Calculated properties

Li2Na2P2Sr (R-3m) by HSE → formation enthalpy -0.76 eV/atom
Br6CdSbTl (P312) by MACE-MPA-0+D3(BJ) (machine-learned potential) → formation enthalpy -1.02 eV/atom
Ba2Sr2PbGeS8 (Pm) by LDA (remark: doubtful: it includes the strain energy of another functional's geometry) → formation enthalpy -1.43 eV/atom
GeSi6Sn5 (P1) by MACE-MPA-0 (machine-learned potential) → formation enthalpy 0.24 eV/atom